r²SCAN run on orthorhombic NiSi (Pnma), -1% isotropic strain within the (100) plane finished: longest Si–X distance (X = first-shell neighbor) = 2.633 Å, lattice strain Δd/d_0 of the (100) planes = 0.788 %
r²SCAN run on ordered Sn₀.₆Si₀.₄ (Imm2), -0.5% [010] uniaxial strain finished: longest Si–X distance (X = first-shell neighbor) = 2.622 Å, mean lateral strain ε_lat = 0.113 %
r²SCAN run on ordered Sn₀.₅Ge₀.₂₅Si₀.₂₅ (Pmm2), under 1 GPa pressure finished: longest Si–X distance (X = first-shell neighbor) = 2.593 Å, (V − V_0)/V_0 = -1.651 %
r²SCAN run on C49 TiSi₂ (Cmcm), +4.5% [001] uniaxial strain finished: longest Si–X distance (X = first-shell neighbor) = 3.202 Å, mean lateral strain ε_lat = -1.041 %